## TiSn3S4Se4 (space group C2/m), neutral Se antisite on the Sn site (next to 2 S and 4 Se), 24 atoms per supercell
DFT-PBEsol results
mean radial displacement of the defect's first coordination shell (positive outward): -0.057 Å
max. displacement of host atoms: 0.078 Å

## Sn3Si7 (space group Cm), neutral Si vacancy (site 1 of 7), 30-atom cell
DFT-r2SCAN results
remark: doubtful
total spin moment m_s of the cell: 0.498 Bohr magnetons
maximum atom-resolved spin moment: 0.087 Bohr magnetons

## GeO2 (space group P43212), (100) surface, 7.5 Å film
vdW-DF-cx results
VBM depth below vacuum: 7.2 eV

## Rh2Al9 (space group P21/c), (001) slab, slab thickness = 13.0 Å
DFT-PBEsol results
work function Φ: 4.4 eV

## Zr3CN2 (space group P-3m1), (10-10) slab, slab thickness = 11.3 Å
DFT-PBEsol results
mean NN distance: 2.179 Å
height difference between the highest and lowest nuclei in the film: 9.943 Å
smallest interatomic separation: 2.024 Å

## ZrSnS2Se2 (space group P2/m), 2D form, 1-layer slab
PBE+D3(BJ) results
formation energy: -0.8 eV per atom

## ordered Ga0.375Al0.625Sb (space group Cm)
TPSS results
calculated band gap E_g: 0.6 eV

## AgTaS3 (space group Cmcm), neutral Ta vacancy, supercell size: 30 atoms, reference: pure elements
DFT-r2SCAN results
remark: doubtful: it includes the strain energy of another functional's geometry
formation enthalpy: 6.1 eV

## InAlGaN3 (space group Cm)
DFT-PBE results
average nearest-neighbor distance around Al (CN = 4): 1.926 Å
average nearest-neighbor distance around Ga (CN = 4): 1.988 Å

## Sb4Se3Te3 (space group C2/m)
rSCAN results
remark: doubtful: it includes the strain energy of another functional's geometry
formation energy: -0.2 eV per atom

## HfSiO4 (space group Cmmm), (010) slab, slab thickness = 6.6 Å
DFT-PBEsol results
remark: doubtful: it includes the strain energy of another functional's geometry
surface formation energy: 1.1 J m-2

## WTaTe4 (space group P-6m2), substitutional Sb impurity at the W site, site fraction 1/4
rev-vdW-DF2 results
remark: doubtful
density of states N(E) averaged over approximately E_F ± 0.4 eV: 0.625 states/eV per atom

## NbPSe (space group Immm), (100) slab, slab thickness = 8.6 Å
rev-vdW-DF2 results
density of states N(E) averaged over approximately E_F ± 0.2 eV: 0.528 states/eV per atom

## SnGe2O6 (space group C2/c), (001) surface, 5.3 Å film
LAK results
calculated band gap E_g: 1.8 eV

## RuBr3 (space group P63/mcm), neutral Ru vacancy, under +1.2% of biaxial strain in the (0001) plane, 24-atom cell
PW91 results
remark: doubtful
density of states N(E) averaged over approximately E_F ± 0.4 eV: 0.858 states/eV per atom

## TiO2 (space group Pnma), (001) surface, 4.5 Å film
DFT-PBEsol results
mean NN distance: 1.851 Å
height difference between the highest and lowest nuclei in the film: 3.239 Å
smallest interatomic separation: 1.803 Å